Simulation summary

At the r2SCAN meta-GGA level, the (001) facet of Zr2GeSiSe2 (Immm) (remark: on (001), nearest to Se and Zr) shows a r²SCAN barrier height Eb for dissociative chemisorption of gaseous H2 of 1.81 eV, a DFT-r2SCAN energy of side-by-side H2 dissociation products of 1.53 eV and a DFT-r2SCAN transition-state energy for bond cleavage in H2 of 1.81 eV.
At the r2SCAN+U level, Rb3Mo2O8 (C2/c) (remark: the magnetic order is undecided) shows a net magnetization of 0.08 μ_B/atom.
According to r2SCANh, K7SmIrTa7O24 (P1) has an average volume per atom of 12.6 Å^3/atom.
At the the study of adsorption in HSE06+D4 (starting from r2SCAN's structures) level, the (110) facet of Nb4MoTe4 (I4/m) (slab: large) (remark: at this coverage) shows an energy of adsorption of hydrogen from D4-corrected HSE06 of 0.50 eV, an energy of adsorption of OH from the D4-corrected HSE06 hybrid functional of -0.34 eV and a difference in adsorption energies (H minus OH) at the HSE06-D4 level of 0.85 eV.
According to the study of a defect (r2SCAN, against HSE06's band edges, with one trapped carrier's self-interaction removed), Li on Mg's site in LaYMgTeSe3 (Pnma) has a defect formation energy (DFE) with EF at the center of the band gap, under defect-favoring growth conditions of 0.41 eV.
According to r2SCAN meta-GGA, LaIr6GeAs3 (P-6m2) has an average volume per atom of 16.1 Å^3/atom.
At the r2SCAN meta-GGA level, the (10-10) facet of Li8HfO6 (P63cm) shows a molecular CH4 adsorption energy (DFT, r2SCAN) of -0.14 eV.
According to HSE06 hybrid DFT, Cu7Se4 (Pnma) has a calculated band gap Eg of 0.00 eV.